Computed values

Q: What does r²SCAN give for Ga₃PtSr₂Zn₄ (P4̄m2)?
A: The DOS(E_F) is 0.35 per eV per atom.

Task: estimate the r²SCAN shifted to the HSE06 gap result for Ca₂MoO₆Sn (P2₁/c).
Answer: n_∞ 2.16, clamped-ion dielectric permittivity ε(∞) 4.65, n at 589 nm 2.17, optical anisotropy Δn in the long-wavelength limit 0.063, 589 nm birefringence 1.000 and photon energy at which the direct absorption coefficient reaches 1 μm⁻¹ 1.86 eV

Task: estimate the r²SCAN result for TiVC2 (P63/mmc).
Answer: mean Bader atomic volume of titanium 7.6 Å3, mean Bader atomic volume of vanadium 7.9 Å3 and mean Bader atomic volume of carbon 11.2 Å3

Task: estimate the r²SCAN+rVV10 result for C₆H₈N₁₂Zn (P1̄).
Answer: cell volume per atom 10.2 Å^3/atom

Q: What does r²SCAN give for La₂MgO₆Pt (R3̄)?
A: The energy separation between the two highest valence bands is 0.19 eV.

Task: estimate the HSE result for C₁₂H₈AgN₃O₅ (P1̄).
Answer: calculated E_g^dir 1.58 eV and calculated band gap with SOC 1.58 eV

Q: What does r²SCAN+rVV10 shifted to the HSE06 gap give for C₃H₃O₃N₂Br (P2₁/m)?
A: The n_∞ is 1.79, the clamped-ion dielectric permittivity ε(∞) is 3.21, the n at 589 nm is 1.84, the optical anisotropy Δn in the long-wavelength limit is 0.454, the 589 nm birefringence is 0.513 and the Abbe number V_d is 23.

Q: What does r²SCAN+U give for CoLaNaO₆W (P2₁)?
A: The ΔE_hull is 0.0 meV/atom and the mass density is 6.86 g/cm³.

Task: estimate the r²SCAN result for NiPdY₆ (Pmc2₁).
Answer: local magnetic moment on Ni 0.08 μB and local magnetic moment on Pd 0.04 μB

Task: estimate the r²SCAN result for AuGe₃Sr₂Zn₄ (P4̄m2).
Answer: strontium 4d density of states at the Fermi energy per eV per strontium atom 0.33, gold 5d density of states at the Fermi energy per eV per gold atom 0.067, zinc 3d density of states at the Fermi energy per eV per zinc atom 0.012, germanium 4s density of states at the Fermi energy per eV per germanium atom 0.019 and germanium 4p density of states at the Fermi energy per eV per germanium atom 0.38

Task: estimate the r²SCAN result for B₄Mo₃Ta₃ (Amm2).
Answer: total DOS at the Fermi energy calculated with SOC 0.34 per eV per atom

Q: What does r²SCAN+rVV10 give for Br₆K₂PuRb (P2₁/c)?
A: The formation energy is -1.97 eV atom⁻¹.

Task: estimate the r²SCAN+rVV10 shifted to the HSE06 gap result for C₁₂H₉O₃PSe (R3c).
Answer: photon energy at which the direct absorption coefficient reaches 1 μm⁻¹ 4.19 eV, calculated absorption onset relative to the band gap 0.03 eV, photon energy at which the direct absorption coefficient reaches 10 μm⁻¹ 4.28 eV, absorption coefficient at 589 nm from direct transitions 0.00 per μm and limiting efficiency of a 0.5-micrometre-thick solar cell based on the direct absorption spectrum 0.0 %

Q: What does r²SCAN give for CsRb2BO3 (Pmmn)?
A: The average QTAIM charge of Cs is 0.84 e, the average QTAIM charge of Rb is 0.83 e, the average QTAIM charge of B is 2.37 e and the average QTAIM charge of O is -1.62 e.

Q: What does r²SCAN give for AgPd₂PtSc₄ (R3̄m)?
A: The L* is 71, the a* value is 13, the b* is 24 and the chroma C* is 27.

Q: What does r²SCAN give for AlPd₂Sn (P4/mmm)?
A: The V_zz at the Pd nucleus is -0.88 ×10²¹ V/m², the EFG asymmetry (Pd) is 0.00, the Pd quadrupolar coupling constant C_Q (absolute value) is 14.1 MHz, the highest-frequency Pd NQR line is 4.23 MHz, the V_zz at the Al nucleus is 1.39 ×10²¹ V/m² and the EFG asymmetry (Al) is 0.00.

Q: What does r²SCAN+rVV10 shifted to the HSE06 gap give for Cl₈Cs₆Sr (R3̄)?
A: The photon energy at which the direct absorption coefficient reaches 1 μm⁻¹ is 6.18 eV, the calculated absorption onset relative to the band gap is 0.08 eV, the photon energy at which the direct absorption coefficient reaches 10 μm⁻¹ is 6.75 eV, the absorption coefficient at 589 nm from direct transitions is 0.00 per μm and the limiting efficiency of a 0.5-micrometre-thick solar cell based on the direct absorption spectrum is 0.0 %.

Q: What does r²SCAN give for B₂Ca₃Ir₇ (R3̄m)?
A: The calcium 3d density of states at the Fermi energy per eV per calcium atom is 0.12, the iridium 5d density of states at the Fermi energy per eV per iridium atom is 0.77 and the boron 2p density of states at the Fermi energy per eV per boron atom is 0.15.

Task: estimate the r²SCAN result for Ca₈IrPd₂ (Cm).
Answer: 5d-projected electron count per Ir site in the occupied bands 8.9, normalized first moment of the occupied Ir 5d projected density of states about E_F -2.02 eV, 4d-projected electron count per Pd site in the occupied bands 9.7 and normalized first moment of the occupied Pd 4d projected density of states about E_F -2.91 eV

Q: What does r²SCAN give for Ga₂In₅Sn₂ (C2/m) (remark: metallic, and in good metals electrons carry most of the heat)?
A: The ratio of bulk to shear moduli (K/G) is 4.52, the longitudinal speed of sound is 2.70 km/s, the S-wave velocity V_S is 1.12 km/s, the v_m is 1.26 km/s, the Debye temperature θ_D is 127 K and the minimum lattice thermal conductivity κ_min is 0.31 W/m-K.

Task: estimate the r²SCAN result for F₂HLi₃ (P3m1).
Answer: effective mass of conduction electrons within the a–b plane 0.97 m₀ and electron effective mass along the c axis 0.66 m₀

Task: estimate the r²SCAN result for NiRhBi2 (P-3m1).
Answer: 3d-projected electron count per Ni site in the occupied bands 8.9, normalized first moment of the occupied Ni 3d projected density of states about E_F -1.81 eV, 4d-projected electron count per Rh site in the occupied bands 8.5, normalized first moment of the occupied Rh 4d projected density of states about E_F -2.47 eV, 6s-projected electron count per Bi site in the occupied bands 1.8 and normalized first moment of the occupied Bi 6s projected density of states about E_F -11.41 eV

Q: What does r²SCAN+U give for B₂BaMnO₅ (P2₁/c)?
A: The mean Bader atomic volume of barium is 23.8 Å3, the mean Bader atomic volume of manganese is 11.6 Å3, the mean Bader atomic volume of boron is 1.6 Å3 and the mean Bader atomic volume of oxygen is 15.7 Å3.

Task: estimate the r²SCAN result for CoRhTiZn (F4̄3m).
Answer: mean Bader atomic volume of titanium 9.1 Å3, mean Bader atomic volume of cobalt 13.4 Å3, mean Bader atomic volume of rhodium 18.0 Å3 and mean Bader atomic volume of zinc 11.5 Å3